Task: estimate the HSE06 on r2SCAN geometries result for a Zn atom (bonded to 4 O; 2.61 Å from the defect) at an O vacancy holding one H (charge -1; as H on metal; the missing O was bonded to 2 Ga and 1 Zn; nearest metals Ga at 1.7 Å, Zn at 1.8 Å, Ga at 2.5 Å, Zn at 3.1 Å and Zn at 3.3 Å) in amorphous Ga-Zn-O with Ga:Zn = 1:5 (remark: such values missed their lab check; a learned potential made the glass; metals trap two of the electrons, and in HSE06 such forms are almost never as stable as charge +1).
Answer: ⁶⁷Zn C_Q 24.9 MHz